First-principles data

## dried a-SiO2 with strained, exposed Si atoms and 1.4 free OH groups per nm², surface O atom (bonded to 3 Si; 3.7 Å below the adsorbate-free surface's top heavy atom) beside reacted CO2 (inserted into a surface Si-O bond), at a coverage of 0.69/nm²
HSE06 ΔSCF on r2SCAN+rVV10 geometries results
remark: its lab check passed, but had no case like this; one small patch, and a learned potential made the glass; the surface is metastable, as it has a lower form; other products may be lower
core-level O 1s binding energy (from the vacuum level of the adsorbate-free surface, calibrated to one measured line): 539.04 eV
core-level O 1s binding-energy shift (relative to the substrate's own line): 0.88 eV

## bare (-111) surface of monoclinic HfO2, surface O atom (bonded to 2 Hf, and to Ti of the adsorbate; 0.1 Å above the adsorbate-free surface's top heavy atom) beside intact adsorbed TiCl4, at a coverage of 0.76/nm²
HSE06 ΔSCF on r2SCAN+rVV10 geometries results
remark: its lab check passed, but had no case like this
core-level O 1s binding energy (from the vacuum level of the adsorbate-free surface, calibrated to one measured line): 536.30 eV
core-level O 1s binding-energy shift (relative to the substrate's own line): 0.81 eV

## amorphous Al2O3 with 7.2 OH per nm², surface O atom (bonded to 3 Al; 3.8 Å below the adsorbate-free surface's top heavy atom) beside reacted InMe3 (split into C2H6In (on O) and CH3 (on Al)), coverage 0.90 per nm²
HSE06 ΔSCF on r2SCAN+rVV10 geometries results
remark: its lab check passed, but had no case like this; one small patch, and a learned potential made the glass; the surface is metastable, as it has a lower form; other products may be lower
core-level O 1s binding energy (from the vacuum level of the adsorbate-free surface, calibrated to one measured line): 535.74 eV
core-level O 1s binding-energy shift (relative to the substrate's own line): -0.25 eV

## a-InGaZnO4 with OH coverage of 6.9 nm⁻², surface O atom (bonded to Ga and In, and to Zn of the adsorbate; 0.4 Å below the adsorbate-free surface's top heavy atom) beside the adsorbed product of the step O-H* + ZnEt2 → O-ZnEt* + C2H6, at a coverage of 0.86/nm²
HSE06 ΔSCF on r2SCAN+rVV10 geometries results
remark: its lab check passed, but had no case like this; one small patch, and a learned potential made the glass; the surface is metastable, as it has a lower form; the product may have lower forms
core-level O 1s binding energy (from the vacuum level of the adsorbate-free surface, calibrated to one measured line): 535.15 eV
core-level O 1s binding-energy shift (relative to the substrate's own line): 0.61 eV